Simulation summary

formula	space group	case	method	calculated lowest direct bandgap [eV]	observed
(001)-oriented monoclinic CdSnGe₂O₆ surface	C2/c, #15	slab thickness = 5.3 Å	HSE06	3.402	-
Pb4SnS3Se2	Imm2	-	HSE06	0.536	-
orthorhombic Cs₂PdTe₂	Immm, #71	-	HSEsol+SOC	1.997	-
(112̄0)-oriented rhombohedral InGa₄P₂Sb₃ surface	R3m, #160	slab thickness = 4.2 Å	HSE06	2.137	-
(010)-oriented monoclinic Ba₂SbSnP surface	P2₁/m, #11	slab thickness = 4.6 Å	HSE06	0.869	-
SrCa2O3	P-3m1	(10-10) surface, 12.0 Å film	HSE06	1.610	-
(010)-oriented monoclinic Ga₂Ge₂O₇ surface	C2/m, #12	slab thickness = 8.5 Å	HSE06	4.668	-
(010)-oriented monoclinic Ge₃SiC surface	Cm, #8	slab thickness = 5.5 Å	HSE06	0.656	-
(010)-oriented orthorhombic Sc₃InGaN₅ surface	Imm2, #44	slab thickness = 4.5 Å	HSE06	2.266	-
(100)-oriented orthorhombic GaAlNAs surface	Pmn2₁, #31	slab thickness = 8.7 Å	r2SCAN	1.754	-
(112̄0)-oriented trigonal Mg₂PbS₃ surface	P3̄m1, #164	slab thickness = 3.8 Å	HISS	3.861	-
InGa2P2Sb	Imm2	(010) surface, 4.1 Å film	HSE06	1.222	-
HgZn2Se2Te	P3m1	(11-20) surface, 6.3 Å film	HISS	2.447	-
BaCuAs	P213	(001) surface, 13.2 Å film	HSE06	1.529	-
(100)-oriented tetragonal CaLa₂ThN₄ surface	I4/mmm, #139	slab thickness = 7.7 Å	HSE06	2.027	-
orthorhombic zinc tantalate	Imm2, #44	-	HSE06	4.539	ZnTa2O6 (Pbcn): band gap = 4.36 eV